First-principles data

With r²SCAN, we obtain for a neutral S vacancy in ZnSc2S4 (Fd-3m) a change of the net moment by a vacancy of 0.00 μB.

With r²SCAN, we obtain for a neutral vacant Ti site in Ti₄Ge₃Si (P2₁/m, no. 11) a change of the net moment by a vacancy of 0.00 μB.

With r²SCAN, we obtain for a neutral vacant Co site in CrMnCoSi (F4̄3m, no. 216) a change of the net moment by a vacancy of -3 μB.

Calculations on a neutral N vacancy in LiCrTi2N4 (Imma) with r²SCAN yield a change of the net moment by a vacancy of 0.91 μB.

Calculations on a neutral vacant Si site in Ho₄GeSi₃ (Pmm2, no. 25) with r²SCAN (remark: 4f moments left out) yield a change of the net moment by a vacancy of 0.00 μB.

Calculations on a neutral vacant O site in Sr₂HfO₄ (P4₂/ncm, no. 138) with r²SCAN yield a change of the net moment by a vacancy of 0.00 μB.

With r²SCAN+rVV10, we obtain for a neutral vacant Ag site in Ag₂HgSnTeSe₃ (P1, no. 1) a change of the net moment by a vacancy of 0.00 μB.

With r²SCAN+U, we obtain for a neutral vacant Ni site in ilmenite-type NiMnO₃ a change of the net moment by a vacancy of 0.00 μB.

Calculations on a neutral vacant O site in Na₄NpO₅ (I4/m, no. 87) with r²SCAN+U yield a change of the net moment by a vacancy of 0.00 μB.

With r²SCAN, we obtain for a neutral O vacancy in BaAg2O2 (I41/amd) a change of the net moment by a vacancy of 0.00 μB.

With r²SCAN, we obtain for a neutral vacant Tb site in monazite terbium orthophosphate (remark: 4f moments left out) a change of the net moment by a vacancy of 1 μB.

With r²SCAN+rVV10, we obtain for a neutral vacant Te site in La₈Ge₃Te₄S (R3̄m, no. 166) a change of the net moment by a vacancy of 0.00 μB.

Calculations on a neutral vacant Cd site in CdAlSbTe (R3m, no. 160) with r²SCAN+rVV10 yield a change of the net moment by a vacancy of 0.94 μB.

With r²SCAN, we obtain for a neutral vacant O site in Lu₄Zr₃O₁₂ (P1̄, no. 2) a change of the net moment by a vacancy of 0.00 μB.

Calculations on a neutral vacant Al site in AlGeSe (R3̄m, no. 166) with r²SCAN yield a change of the net moment by a vacancy of 0.00 μB.

With r²SCAN, we obtain for a neutral vacant N site in Sc₃TaN₄ (Pm3̄m, no. 221) a change of the net moment by a vacancy of 0.00 μB.